C28H28Cl6Fe2N4O2S2 (P-1); r2SCAN+rVV10; energy above hull 320 meV/atom; cohesive energy 4.70 eV/atom; density 1.77 g/cm³